Calculated properties

formula & symmetry & case & theory & remark & fraction of the adsorbate-free film's ballistic conductance along the same lattice direction \\
\hline
Co & P6_3/mmc & free-standing 1.19 nm thick (0001) film, slab of 6 atomic layers, ordered O adlayer (9.6 atoms/nm²) on the top surface, 300 K, transport along [11-20] & r2SCAN on rescaled PBEsol geometries & not checked against measurements; for the clean film: a lower magnetic state may have been missed & 0.733 \\